Simulation summary

Compound	Symmetry	Method	Remark	Result
hexagonal LaMg15	P-6m2	r2SCAN	-	mean atomic volume 24.1 Å^3/atom
BiTaF8	P21/m	r²SCAN + spin-orbit coupling	-	SOC-induced valence-band spin splitting 0.00 meV; linear spin-splitting coefficient for holes 0.00 eV Å; spin-splitting energy ΔE (CB) 0.00 meV; linear spin-splitting coefficient of the conduction band 0.00 eV Å
orthorhombic CaAu2Zn	Pnma	r2SCAN	-	Fermi-level density of states g(EF) in the presence of SOC 0.37 per eV per atom
tetragonal Ca2Sc4Sb3O2	I4/mmm	r2SCAN	-	mean Bader effective charge QB of Ca 1.41 e; mean Bader effective charge QB of Sc 1.53 e; mean Bader effective charge QB of Sb -1.98 e; mean Bader effective charge QB of O -1.50 e
triclinic C14H14CdN2O5	P-1	r²SCAN+rVV10 shifted to the HSE06 gap	-	refractive index n (λ → ∞) 1.75; electronic contribution to the dielectric constant 3.05; real part of the complex refractive index at 589 nm 1.78; static electronic birefringence 0.210; birefringence Δn at 589 nm 0.234; νd 26
Ce(NH3)6(BH4)3	P21212	r²SCAN+rVV10	-	minimum N–H interatomic distance 1.02 angstrom; minimum H–B interatomic distance 1.21 angstrom; minimum H–Ce interatomic distance 2.56 angstrom
orthorhombic Ni5Rh6Ga	Immm	r2SCAN	-	mean Bader effective charge QB of Ni 0.20 e; mean Bader effective charge QB of Rh -0.27 e; mean Bader effective charge QB of Ga 0.61 e
rhombohedral NaCa3OsO6	R-3c	r2SCAN	-	mean atomic volume 12.5 Å^3/atom
CsNaLaF5	C2/c	r2SCAN	-	electron DOS mass mde 0.60 m₀; electron effective density of states (Nc) at 300 K 1.2e+19 per cm³; energy separation to the next conduction band 0.61 eV; hole eff. mass 10 m₀; mdh* 15 m₀; NV (300 K) 1.4e+21 per cm³
monoclinic Na3Sc(PO4)2	C2/m	HSE06	-	calculated VBM–CBM gap 6.34 eV
trigonal Ba3ScHf2O9	P-3m1	r2SCAN	-	mean Bader atomic volume of barium 22.4 Å3; mean Bader atomic volume of scandium 8.2 Å3; mean Bader atomic volume of hafnium 9.7 Å3; mean Bader atomic volume of oxygen 13.8 Å3
NiZn2Al	P63/mmc	r2SCAN	metallic, and in good metals electrons carry most of the heat	bulk-to-shear modulus ratio 1.94; longitudinal sound velocity 5.63 km s⁻¹; sound velocity vT (shear mode) 3.11 km s⁻¹; average sound velocity 3.47 km s⁻¹; Debye temperature TD 433 K; amorphous limit of the lattice thermal conductivity 1.2 W/mK